Simulation summary

When In3GaN3Sb [No. 8] is calculated with AM05, the calculated band gap is 0.0 eV. When Mg2Zn3O5 [No. 119] (under 6 GPa pressure) is calculated with MVS, the calculated band gap is 2.2 eV. As measured, Zn0.6Mg0.4O (alloy, wurtzite, P63mc) has an optical gap of 4.35 eV (film, 298 K, approximate, excitonic absorption edge, barrier layers, optical transmittance). When MgCdS2 [No. 122] is calculated with r²SCAN, the V/N is 24 Å^3/atom. We ran GGA-PBEsol on Ge4Si3C [No. 6] ((100) in-plane biaxial strain of -1.2%) and found that its minimum optical phonon frequency ω_min at the Γ point (imaginary modes negative) is 47.73 cm-1.